formula; system; functional; remark; result
the reaction SiBr2CH3* → CH3* + SiBr2* on Si-terminated hexagonal MoSi2(10-11); -; harmonic transition-state theory on RPBE//rev-vdW-DF2; only an estimate, as no saddle converged; "log₁₀ of the forward rate constant k_f (s⁻¹) at 200 °C 2.4; log₁₀ of the forward rate constant k_f (s⁻¹) at 300 °C 4.2; log₁₀ of the forward rate constant k_f (s⁻¹) at 400 °C 5.4; base-10 logarithm of the per-site reverse rate constant in s⁻¹ at 300 °C and unit coverages 2.0"
reaction Ir(C2H4)2(acac)* → Ir(C2H4)(acac)* + C2H4* on Ir(100); acac: acetylacetonate; harmonic transition-state theory on r2SCAN+rVV10//rev-vdW-DF2; "the same calculation in rev-vdW-DF2 missed its lab check on barriers; it probably has a faster way to split"; "log₁₀ of the forward rate constant k_f (s⁻¹) at 200 °C 11.3; log₁₀ of the forward rate constant k_f (s⁻¹) at 300 °C 11.7; log₁₀ of the forward rate constant k_f (s⁻¹) at 400 °C 12.0; base-10 logarithm of the per-site reverse rate constant in s⁻¹ at 300 °C and unit coverages -0.4; log10 of the reactive sticking coefficient at 300 °C 0.0"
scission of surface-bound CH3N(CH)CH into surface-bound CH3NCH and CH on the Al/Ru termination of RuAl(110); -; harmonic transition-state theory on RPBE//rev-vdW-DF2; -; "log₁₀ of the forward rate constant k_f (s⁻¹) at 200 °C 6.5; log₁₀ of the forward rate constant k_f (s⁻¹) at 300 °C 7.6; log₁₀ of the forward rate constant k_f (s⁻¹) at 400 °C 8.4; base-10 logarithm of the per-site reverse rate constant in s⁻¹ at 300 °C and unit coverages -0.3"
dissociation of Si3H8* into SiH3SiH2SiH2* and H* on the Si-terminated C54 TiSi2(111) surface precovered with 15.4 F atoms/nm²; supercell area of 1.36 nm²; harmonic transition-state theory on RPBE//rev-vdW-DF2; "the surface itself rearranges; the layer rearranges into a lower form than its reference; an adsorbed state may be short-lived; it may split as it lands; the layer has a lower arrangement that the search missed; counts from the reactant's rearranged layer; may include a further rebuilding of the surface; the reactant is unbound in this method, so this means little"; "log₁₀ of the forward rate constant k_f (s⁻¹) at 200 °C -12.1; log₁₀ of the forward rate constant k_f (s⁻¹) at 300 °C -8.0; log₁₀ of the forward rate constant k_f (s⁻¹) at 400 °C -5.1"
the reaction Rh(MeCp)(chd)* + O* → Rh(cyclo[C(CH2)CHCHCHCH])(chd)* + OH* on Rh(100); chd: 1,3-cyclohexadiene; harmonic transition-state theory on optB88-vdW//rev-vdW-DF2; "the same calculation in rev-vdW-DF2 missed its lab check on barriers; an adsorbed state has a lower form, perhaps behind a barrier"; "lg(k_f/s⁻¹) at 200 °C, site-normalised, unit coverages 4.6; lg(k_f/s⁻¹) at 300 °C, site-normalised, unit coverages 5.9; lg(k_f/s⁻¹) at 400 °C, site-normalised, unit coverages 6.8"
reaction Ru(Me-amd)(CO)2* → Ru(Me-amd)(CO)* + CO* on Ru(0001); Me-amd: N,N'-dimethylacetamidinate; harmonic transition-state theory on r2SCAN+rVV10//rev-vdW-DF2; "the same calculation in rev-vdW-DF2 missed its lab check on barriers; a ligand is bound by another atom than usual"; "log₁₀ of the forward rate constant k_f (s⁻¹) at 200 °C 8.0; log₁₀ of the forward rate constant k_f (s⁻¹) at 300 °C 9.0; log₁₀ of the forward rate constant k_f (s⁻¹) at 400 °C 9.6"
dissociation of adsorbed Al(N(CH3)2)Cl into adsorbed AlCl and N(CH3)2 on Al-terminated NiAl(100); -; harmonic transition-state theory on optB88-vdW//rev-vdW-DF2; the same calculation in rev-vdW-DF2 missed its lab check on barriers; "log₁₀ of the forward rate constant k_f (s⁻¹) at 200 °C 5.3; log₁₀ of the forward rate constant k_f (s⁻¹) at 300 °C 6.7; log₁₀ of the forward rate constant k_f (s⁻¹) at 400 °C 7.8; base-10 logarithm of the per-site reverse rate constant in s⁻¹ at 300 °C and unit coverages 5.0"
Si3H8(ads) → SiH3SiH2SiH2(ads) + H(ads) on Si-terminated NbSi2(10-12), N(CH3)2-precovered at 3.9 nm⁻²; supercell area of 1.53 nm²; harmonic transition-state theory on optB88-vdW//rev-vdW-DF2; "the same calculation in rev-vdW-DF2 missed its lab check on clean surfaces' barriers; an adsorbed state may be short-lived; it may split as it lands; the surface itself rearranges; the layer rearranges into a higher form than its reference, and a lower one may exist"; "log₁₀ of the forward rate constant k_f (s⁻¹) at 200 °C 6.1; log₁₀ of the forward rate constant k_f (s⁻¹) at 300 °C 6.7; log₁₀ of the forward rate constant k_f (s⁻¹) at 400 °C 7.1"